DFT results

Within HISS, CoRu₂PtNi₃ (Imm2, #44) (remark: doubtful: it includes the strain energy of another functional's geometry) is found to have an energy of mixing from CoPt3Ni3 and CoRu3Ni3 in the Imm2 structure of 40.44 meV/atom.